| compound | symmetry | system | method | remark | result |
|---|---|---|---|---|---|
| Sc2B3N5 | Imm2 | - | TPSSh | - | computed E_g 0.21 eV |
| orthorhombic RhCu2Al4 | Cmmm | - | DFT-r2SCAN | - | Debye temperature from elastic wave velocities 545.5 K |
| rhombohedral RbGeP | R3m | - | M05 | - | computed lowest direct bandgap 2.099 eV |
| monoclinic CdHgZn2S4 | Cm | at 6 gigapascals | DD-r2SCANH | - | computed E_g 2.60 eV |
| tetragonal Sc2Ag4Cu2B | I4/mmm | - | MS1 | doubtful: it includes the strain energy of another functional's geometry | enthalpy of formation 0.04 eV/atom |
| monoclinic Sc4InYN6 | C2/m | - | r2SCAN+D3(BJ)+SOC | - | enthalpy of formation -1.82 eV/atom |
| trigonal BaSr2Sb2 | P-3m1 | - | DFT-r2SCAN | without LO-TO splitting | highest-frequency Γ mode without LO–TO splitting 136 cm-1 |
| SnCdSeTe | Pmc21 | - | HSEsol | - | computed E_g 0.00 eV |
| HfTiZnGa | I-4m2 | - | DFT-HSE06 | - | volume per atom 16.9 Å³/atom |
| tetragonal CdIn2SiP4 | I-42m | - | r2SCAN+rVV10 | - | volume per atom 23.2 Å³/atom |
| tetragonal Mn3AuN | P-4m2 | - | DFT-PBEsol | - | net spin moment 0.00 μB/atom |
| trigonal TiMo3Se2Te6 | P3m1 | [1-100] axis strained uniaxially by +2% | mBEEF | - | N(E) within ~0.4 eV of E_F 0.236 states/eV per atom |